First-principles data

According to HSE06 on r2SCAN geometries, an In atom (bonded to 6 O; 2.70 Å from the defect) at interstitial H (charge -1; as a hydroxyl; nearest metals Ga at 2.4 Å, In at 2.7 Å, In at 2.8 Å, Ga at 2.8 Å and In at 3.0 Å) in a-In-Ga-O (cation ratio In:Ga = 2:1) (remark: such values missed their lab check, which had only other elements; a learned potential made the glass; it may ionize in a larger cell; metals trap two of the electrons, and in HSE06 such forms are almost never as stable as charge +1) has a ¹¹⁵In C_Q of 308 MHz.
According to ωB97X-D3(BJ), the transition state of the gas-phase oxygen transfer Cu(hfac) + N2O → CuO(hfac) + N2 (singlet path; hfac: hexafluoroacetylacetonate) (remark: spin-contaminated) has an imaginary frequency magnitude of 643 cm⁻¹, a q_Hirshfeld (first reactant fragment) of 0.24 e and an absolute net spin population of the first-reactant fragment of 0.61.
According to r2SCAN+rVV10, the (11-20) surface of wurtzite (P63mc) GaN (bare, most stable termination found) (remark: not checked against measurements) has a surface formation energy of 2.19 J/m2.
According to r2SCAN+rVV10, the reaction Si-Si + NH3 → Si-NH2 + H-Si of one molecule with one Si-Si bond in a-SiO_x with x = 1.75 (simulation cell: Si40O70) (for one 2.31 Å bond taken as typical, between an attacked Si with 3 O and 1 Si nearest neighbours and a leaving Si with 3 O and 1 Si at 104°, 112° and 113° to the bond) (remark: barely checked against measurements; the glass is a bond-switching model; other bonds change too; probably about 0.2 eV too low, to judge by coupled cluster on molecules; includes the molecule's move from another atom, where it may react more easily) has an activation energy relative to the molecule's lowest-energy state next to the bond of 2.88 eV.
According to LC-ωPBE-D3(BJ)/SMD//B3LYP-D4, the aqueous cleavage of the Y-O bond of Y(OH)2(H2O)-OSi(OH)3 (a cluster model of a silicate of Y) by H3PO4 (3 further explicit waters, etchant at 1 mol/L, an alternative to the lowest path found, a path on which the metal first binds the new group) (remark: this method missed its lab check; the metal has fewer neighbors than in many solids, so may react far more easily than its film; the metal may hold too few waters; ωB97M-V's barriers on metals are below measured ones; forms with a further bridge, which can be much lower, were left out) has a free energy of activation ΔG_act (25 °C, max. rise from reactants or any prior minimum) of 44.7 kJ mol⁻¹.
At the DD-RSH-CAM level, a lithium substitutional on aluminum (LiAl) in zinc-blende aluminum antimonide shows a dNN(Li–Sb) at q = -1 of 2.59 angstrom and a Li dopant offset from the lattice site at q = -1 of 0.14 angstrom.
At the HSE06 on r2SCAN geometries level, an O atom (bonded to 2 In and 2 Ga; 3.96 Å from the defect) at interstitial H (charge -1; as a hydroxyl; nearest metals Ga at 2.3 Å, Zn at 2.4 Å, Zn at 2.7 Å, In at 2.8 Å and Ga at 2.8 Å) in amorphous mixed oxide of indium, gallium and zinc in the atomic proportions 1:3:2 (remark: such values missed their lab check; a learned potential made the glass; metals trap two of the electrons, and in HSE06 such forms are almost never as stable as charge +1; includes a lasting rearrangement of the glass) shows a ¹⁷O quadrupolar coupling constant C_Q of 3.55 MHz.
At the r2SCAN on HSE06 geometries level, an iridium substitutional on gallium (IrGa) in InGaZnO4 (IGZO) [P2/m] (Ga and Zn ordered in rows, charge 0, spin 1, about Cs symmetry, nucleus: Zn with 4 O at 1.96 to 2.00 Å, 3.44 Å from the atom with the most spin, mean of 2 alike) shows a zinc-67 nuclear quadrupole coupling constant (NQCC) of 5.25 MHz and a local spin population from Voronoi analysis of 0.011 electrons.